Compound, Symmetry, Method, Lattice constant a [Å], Lattice constant b [Å], Lattice constant c [Å]
La₂SnS₅, No. 55, GGA-PBE, 7.944, 11.36, 4.045